DFT results

| Compound | Space group | Method | Result |
|---|---|---|---|
| Na2USiO6 | I4_1/acd, no. 142 | r²SCAN with spin–orbit coupling | SOC-induced valence-band spin splitting 0.00 meV; VB spin-splitting coefficient α 0.00 eV Å; conduction band spin-splitting energy 0.00 meV; spin-splitting parameter α of the conduction band 0.00 eV Å |
| Na6NpO6 | R-3, no. 148 | r²SCAN+U | n(Np 6d) per atom summed over filled states 1.8; centroid of the occupied Np 6d PDOS (E_VBM = 0) -2.66 eV; n(Np 5f) per atom summed over filled states 3.6; centroid of the occupied Np 5f PDOS (E_VBM = 0) -0.97 eV; n(O 2p) per atom summed over filled states 4.9; centroid of the occupied O 2p PDOS (E_VBM = 0) -1.43 eV |